{"compound": "BaScAs", "space_group": "P4/nmm, no. 129", "system": "Pb substitutional on As, 1/8 substitution", "method": "HSE06", "density of states within about 0.4 eV of the Fermi level [states/eV per atom]": 0.613}